{"formula": "diffusion of Cl along the Σ11 (113)[1-10] symmetric tilt GB in fcc Rh", "xc": "RPBE", "remark": "the same calculation in r2SCAN missed its lab check", "segregation energy from its most stable site in bulk Rh (negative if bound) [eV]": -0.73}